Calculated properties

Calculations on monoclinic Ga$_3$Al$_8$ (#12) with r2SCAN meta-GGA yield a permittivity at 633 nm (ε1) of -61 and a permittivity at 633 nm (ε2) of 29. Calculations on Ba2Cu4InGe3 (P-4m2) with r2SCAN meta-GGA yield a formation energy of -0.3 eV/atom.